Calculated properties

ordered Zr0.5Ti0.5Nb2 (space group No. 10)
functional: r2SCAN meta-GGA
elastic shear modulus: 34.2 GPa
modulus of elasticity: 94.8 GPa
Poisson's ratio σ: 0.38
ρ: 7.57 g/cm^3
bulk modulus: 137 GPa
universal anisotropy index A^U: 0.82